{"compound": "initially bare Rh(111), after adsorbing 1.3 I per nm²", "system": "reaction 1/2 I2(g) → I(surface), 0.75 nm² cell", "method": "r2SCAN+rVV10", "remark": "this method missed its lab check; its electronic state is in doubt; r2SCAN+rVV10's magnetism here may be an artefact", "avg. reaction energy, zero to current coverage [eV]": -2.52}
{"compound": "orthorhombic (oIII, Pca2_1) Hf₀.₅Zr₀.₅O₂ with 3.12% of its oxygen sites left vacant without charge compensation", "system": "epitaxial constraint: polar phase (111), biaxial strain +2%, orientation of lowest energy for this phase, 1 SQS, Hf₁₆Zr₁₆O₆₂", "method": "r2SCAN+rVV10", "mean Bader net atomic charge on hafnium [e]": 2.72, "mean Bader net atomic charge on zirconium [e]": 2.55, "mean Bader net atomic charge on oxygen [e]": -1.36}
{"compound": "hydrogenated a-Si containing 10 atomic percent hydrogen (represented by H₁₂Si₁₀₈)", "system": "reaction Si-H + HCl → Si-Cl + H2 of one molecule with one Si-H bond, averaged over 3 representative bonds", "method": "rev-vdW-DF2 on r2SCAN+rVV10 geometries", "remark": "barely checked against measurements; a learned potential made the glass; probably about 0.2 eV too low, to judge by coupled cluster on molecules", "ΔE‡ relative to the molecule's lowest minimum beside the bond [eV]": 0.13}
{"compound": "TiN(001)/m-HfO₂(010)/TiN(001) stack", "system": "Ti atom (bonded to 5 N at 1.97 to 2.12 Å and 1 F at 2.37 Å; bonded to the added F; 2.2 Å into the electrode from the electrode's outer plane) at interstitial F (2.3 Å into the electrode from the electrode's outer plane) in a stack", "method": "LAK ΔSCF on r2SCAN geometries", "remark": "atoms' shifts narrowly missed their lab check; one small model of the interface; the stack has a lower, rebuilt form; includes a wider rearrangement of the stack; atoms move off their sites", "Ti 2p core-level shift relative to the same atom in the defect-free structure [eV]": -0.15}
{"compound": "cubic NiSi₂ (nickel disilicide)", "space_group": "Fm3̄m", "system": "Cl at a vacancy of Si near Si on Ni's site", "method": "DFT-r2SCAN", "remark": "the real crystal may never be dilute in its defects", "Ω_rel (supercell size: 192 sites) [Å³]": 19.4, "minimum interatomic distance between the defect atom and Ni [Å]": 2.35, "net atomic charge of the Cl defect atom from Bader analysis [e]": -0.64}
{"compound": "clean Ge(001)-2×1", "system": "neutral Pb atom on Ge's site, 1.28 nm² cell", "method": "r2SCAN+rVV10", "remark": "includes a rearrangement of the surface", "average length of the Pb–host bonds in the third atomic layer, directly beneath a dimer row [Å]": 2.88, "mean lead–host bond length in the fourth atomic layer under a dimer row [Å]": 2.66}
{"compound": "clean InAs(110) surface", "system": "C atom (in C6H14N; bonded to H, N and 2 C; one of 2 alike) of the adsorbed product of the step SiH3(NiPr2) → SiH3* + NiPr2*, at a coverage of 0.64/nm²", "method": "PBEsol ΔSCF on r2SCAN+rVV10 geometries", "remark": "its lab check passed, but had no case like this; the product may have lower forms", "binding energy E_b of the carbon 1s level with respect to the vacuum level of the surface without adsorbates (calibrated to one measured line) [eV]": 289.80}
{"compound": "(001) face of monoclinic HfO₂, reconstructed while bare and then modified by replacing O with 2 F at 0.9 per nm²", "system": "recoil ejection of HfF from the surface, outward-normal kick to the whole HfF group incl. shared ligands, 5 Hf-O and 1 F-Hf bonds to the surface, Hf 1.20 Å below the highest atom, 1.06 nm² cell, 0 K, one trajectory, 18.98 eV recoil, departing fragment = kicked atoms plus ligands that stayed on them, minus any that broke away", "method": "r2SCAN molecular dynamics", "KE_⊥ of the departing fragment at 120.42 fs [eV]": 3.27, "KE_⊥ of the departing fragment at 151.15 fs [eV]": 2.29, "KE_⊥ of the departing fragment at 185.5 fs [eV]": 1.96, "KE_⊥ of the departing fragment at 226.62 fs [eV]": 1.35, "KE_⊥ of the departing fragment at 271.46 fs [eV]": 1.45}
{"compound": "uncovered (110) face of tungsten", "system": "surface W atom (bonded to 10 W, and to Cl and Ta of the adsorbate; 0.1 Å above the adsorbate-free surface's top heavy atom; one of 2 alike) beside intact adsorbed TaCl5, at a coverage of 0.88/nm²", "method": "PBEsol ΔSCF on r2SCAN+rVV10 geometries", "remark": "its lab check passed, but had no case like this; partly dissociated, with a bond stretched by over 18%; at best metastable, as a reacted form is lower", "W 4f7/2 binding energy (referenced to the Fermi level, calibrated to one measured line) [eV]": 31.31, "W 4f7/2 binding energy shift relative to the substrate peak [eV]": -0.08}
{"compound": "Mn-for-Ti substitution complexed with V_O at a tetragonal BaTiO₃ 180° DW (wall plane (100))", "system": "a and b fixed to SrTiO₃, charge state 0, defect sites at (0.5, 0.5, 0.5) and (0.5, 0.5, 0) in the non-polar parent cell, 65 Å² of wall per defect", "method": "LDA on r2SCAN+rVV10 geometries", "remark": "not checked against measurements; one structure has almost no gap; the spin state differs between the structures; the defect partly reverses its neighbours", "defect-to-DW binding energy (positive means attraction) [eV]": 0.040, "absolute value of the defect energy difference between the two domains [eV]": 0.018}
{"compound": "adsorbed SiF on ZrSi₂(021) (axes c < a < b) with Si termination", "method": "r2SCAN+rVV10//rev-vdW-DF2", "remark": "the same calculation in rev-vdW-DF2 missed its lab check", "energy of formation from HF(g), SiH₄(g) and H₂(g) [eV]": -2.04}
{"compound": "the reaction Ni(tmeda)Cl2* → Ni(CH3N(CH3)CH2CHN(CH3)CH3)Cl2* + H* on Al-terminated NiAl(100)", "system": "tmeda: tetramethylethylenediamine", "method": "rev-vdW-DF2", "remark": "this method puts whole depositions too far uphill", "reaction energy with each species adsorbed separately [eV]": -0.35}
{"compound": "HF-induced splitting of Si(OH)₃-N(CH₃)SiH₃ (SiCN model cluster) at its Si–N bond under aqueous conditions", "system": "3 additional explicit H₂O, etchant at 1 mol L⁻¹, associative reaction path", "method": "LC-ωPBE-D3(BJ)/SMD//B3LYP-D4", "remark": "this method missed its lab check; ωB97M-V's Si-N barriers are far below those from measured etch rates", "Gibbs free energy barrier at 25 °C (largest rise from the reactants or any preceding minimum) [kJ/mol]": 40.3, "log10 of the pseudo-first-order Eyring rate constant per bond in s⁻¹ at 25 °C and 1 mol/L etchant": 5.7}
{"compound": "Si(100)-(2×1), with one H on each dimer atom", "system": "reaction Si-H* + AlCl3 → Si-Cl* + AlHCl2 (ligand's swap with surface hydrogen), 1.18 nm² cell", "method": "transition-state theory on HSE06-D3(BJ)//r2SCAN+rVV10 with a CCSD(T) cluster correction", "remark": "not checked against measurements; the products lie above the transition state", "base-10 logarithm of the forward reaction rate (s⁻¹ per vacant site) for the gaseous reactant at 1 Torr and 100 °C": -1.5, "base-10 logarithm of the forward reaction rate (s⁻¹ per vacant site) for the gaseous reactant at 1 Torr and 200 °C": -0.9, "base-10 logarithm of the forward reaction rate (s⁻¹ per vacant site) for the gaseous reactant at 1 Torr and 300 °C": -0.5, "base-10 logarithm of the forward reaction rate (s⁻¹ per vacant site) for the gaseous reactant at 1 Torr and 400 °C": -0.2, "log10(k_f/s⁻¹) at 100 °C starting from the adsorbed pre-reaction complex": -0.5, "log10(k_f/s⁻¹) at 200 °C starting from the adsorbed pre-reaction complex": 2.2}
{"compound": "*SiI₃ → *SiI₂ + *I on the Co/Si-terminated CoSi₂(110) facet", "method": "rev-vdW-DF2", "remark": "this method missed its lab check; no saddle, as the path falls straight to the products", "top of the proposed energy profile, referenced to the adsorbed reactant [eV]": 0.07}
{"compound": "atomic H adsorbed on Si-terminated NbSi2(10-12) precovered with 11.7 H per nm²", "system": "1.53 nm² cell", "method": "optB88-vdW//rev-vdW-DF2", "remark": "the same calculation in rev-vdW-DF2 missed its lab check on clean surfaces", "formation energy relative to H₂(g) [eV]": 0.06, "E_ads − E_ads(clean surface), positive if weaker [eV]": 0.49}